DFT results

Q: What does HISS give for H interstitial in amorphous In-Si-O (In:Si = 5:1) (site-averaged value) (remark: a learned potential made the glass; not checked against measurements; leaves out levels buried in the valence band, so may be too shallow; some of its traps are shallow in r2SCAN, and may ionise in a larger cell)?
A: The filled Kohn-Sham defect level relative to the conduction band minimum (charge -1, as a hydroxyl beside two trapped electrons) is -1.12 eV.

Task: estimate the DD-PBE0 result for an H atom trapped in an O vacancy in amorphous In-Ga-Sn-Zn oxide (In:Ga:Sn:Zn = 2:1:1:2) (site-averaged value) (remark: a learned potential made the glass; not checked against measurements; leaves out levels buried in the valence band, so may be too shallow; some of its traps are shallow in r2SCAN, and may ionise in a larger cell).
Answer: filled Kohn-Sham defect level relative to the conduction band minimum (charge -1) -1.48 eV